First-principles data

We ran r2SCAN on CaNbVO6 [P-1] (P-1 order with 67% unlike pairs) and found that its photon energy at which the absorption coefficient reaches 10 μm⁻¹ is 3.334 eV, its real part of the complex refractive index at 589 nm is 2.381, its optical constant k at λ = 589 nm is 0.000 and its real part of the complex refractive index at 193 nm is 1.998.
We ran r2SCAN on Ag2HgSnS3Se [Cm] and found that its photon energy at which the absorption coefficient reaches 10 μm⁻¹ is 1.726 eV, its R at 589 nm is 25.54 %, its real part of the complex refractive index at 589 nm is 2.822, its optical constant k at λ = 589 nm is 0.743, its real part of the complex refractive index at 193 nm is 2.311 and its optical constant k at λ = 193 nm is 1.572.
We ran r2SCAN on Li4Hf2Se5S [Pm] and found that its photon energy at which the absorption coefficient reaches 10 μm⁻¹ is 2.606 eV, its R at 589 nm is 26.96 %, its real part of the complex refractive index at 589 nm is 3.151, its optical constant k at λ = 589 nm is 0.157, its real part of the complex refractive index at 193 nm is 2.202 and its optical constant k at λ = 193 nm is 1.567.
When HfSiC2 [R3m] (+2.25% uniaxial strain along [0001]) is calculated with HSE06, the photon energy at which the absorption coefficient reaches 10 μm⁻¹ is 2.344 eV, the R at 589 nm is 31.41 %, the real part of the complex refractive index at 589 nm is 3.533, the optical constant k at λ = 589 nm is 0.236, the real part of the complex refractive index at 193 nm is 2.420 and the optical constant k at λ = 193 nm is 1.592.
We ran r2SCAN+D3(BJ) on HfSe3 [P21/m] and found that its photon energy at which the absorption coefficient reaches 10 μm⁻¹ is 1.805 eV, its R at 589 nm is 33.71 %, its real part of the complex refractive index at 589 nm is 3.555, its optical constant k at λ = 589 nm is 0.838, its real part of the complex refractive index at 193 nm is 1.856 and its optical constant k at λ = 193 nm is 2.066.
We ran HSE06 on Sc2VAsO8 [Amm2] (biaxial ε_∥ = +2.25%, (001) plane) and found that its photon energy at which the absorption coefficient reaches 10 μm⁻¹ is 5.476 eV, its R at 589 nm is 9.533 %, its real part of the complex refractive index at 589 nm is 1.893, its optical constant k at λ = 589 nm is 0.000, its real part of the complex refractive index at 193 nm is 2.014 and its optical constant k at λ = 193 nm is 0.580.
When Lu2NbVO8 [C2] (pressurized to 1.5 GPa) is calculated with PBEsol, the photon energy at which the absorption coefficient reaches 10 μm⁻¹ is 3.119 eV, the R at 589 nm is 19.98 %, the real part of the complex refractive index at 589 nm is 2.617, the optical constant k at λ = 589 nm is 0.000, the real part of the complex refractive index at 193 nm is 2.282 and the optical constant k at λ = 193 nm is 1.169.
When ordered Mg0.5Hg0.5GeP2 [I-4] (-2.4% strain applied along the [001] axis) is calculated with r2SCAN, the photon energy at which the absorption coefficient reaches 10 μm⁻¹ is 2.131 eV, the R at 589 nm is 38.94 %, the real part of the complex refractive index at 589 nm is 4.277, the optical constant k at λ = 589 nm is 0.410, the real part of the complex refractive index at 193 nm is 1.589 and the optical constant k at λ = 193 nm is 2.348.
We ran HSE06 on BeHg3SeTe3 [Amm2] (pressurized to 1 GPa) and found that its photon energy at which the absorption coefficient reaches 10 μm⁻¹ is 2.122 eV, its R at 589 nm is 31.68 %, its real part of the complex refractive index at 589 nm is 3.511, its optical constant k at λ = 589 nm is 0.454, its real part of the complex refractive index at 193 nm is 1.994 and its optical constant k at λ = 193 nm is 1.863.
When ordered AgAl0.5Ga0.5Se2 [I-4] is calculated with r2SCAN0, the photon energy at which the absorption coefficient reaches 10 μm⁻¹ is 3.901 eV, the R at 589 nm is 18.35 %, the real part of the complex refractive index at 589 nm is 2.499, the optical constant k at λ = 589 nm is 0.000, the real part of the complex refractive index at 193 nm is 2.781 and the optical constant k at λ = 193 nm is 1.395.
We ran B3LYP on cubic inverse perovskite Ca3GeO (pressurized to 3 GPa) and found that its photon energy at which the absorption coefficient reaches 10 μm⁻¹ is 1.426 eV, its R at 589 nm is 33.59 %, its real part of the complex refractive index at 589 nm is 3.344, its optical constant k at λ = 589 nm is 1.128, its real part of the complex refractive index at 193 nm is 1.097 and its optical constant k at λ = 193 nm is 1.917.
We ran GW (G₀W₀@r2SCAN) on HfSi3C4 [Amm2] (Pm order) and found that its photon energy at which the absorption coefficient reaches 10 μm⁻¹ is 3.322 eV, its R at 589 nm is 26.44 %, its real part of the complex refractive index at 589 nm is 3.117, its optical constant k at λ = 589 nm is 0.000, its real part of the complex refractive index at 193 nm is 2.800 and its optical constant k at λ = 193 nm is 1.945.
When BAl2N2As [P3m1] is calculated with vdW-DF2, the photon energy at which the absorption coefficient reaches 10 μm⁻¹ is 3.418 eV, the R at 589 nm is 21.74 %, the real part of the complex refractive index at 589 nm is 2.747, the optical constant k at λ = 589 nm is 0.017, the real part of the complex refractive index at 193 nm is 2.596 and the optical constant k at λ = 193 nm is 1.652.
We ran HSE06 on YLuTa2N4O2 [Fmm2] and found that its photon energy at which the absorption coefficient reaches 10 μm⁻¹ is 2.393 eV, its R at 589 nm is 29.89 %, its real part of the complex refractive index at 589 nm is 3.411, its optical constant k at λ = 589 nm is 0.056, its real part of the complex refractive index at 193 nm is 2.073 and its optical constant k at λ = 193 nm is 1.577.
When B3 MgSe (under biaxial strain of +3% in the (001) plane, other dimensions fixed) is calculated with HSE06, the photon energy at which the absorption coefficient reaches 10 μm⁻¹ is 4.534 eV, the R at 589 nm is 13.15 %, the real part of the complex refractive index at 589 nm is 2.138, the optical constant k at λ = 589 nm is 0.000, the real part of the complex refractive index at 193 nm is 2.583 and the optical constant k at λ = 193 nm is 1.931. Experimentally, unstrained MgSe (rock salt, Fm-3m) has a refractive index of 2.44 (at 589 nm).
We ran r2SCAN+rVV10 on CTe2 [Cmce] and found that its photon energy at which the absorption coefficient reaches 10 μm⁻¹ is 1.309 eV, its R at 589 nm is 41.28 %, its real part of the complex refractive index at 589 nm is 3.067, its optical constant k at λ = 589 nm is 2.086, its real part of the complex refractive index at 193 nm is 2.081 and its optical constant k at λ = 193 nm is 0.812.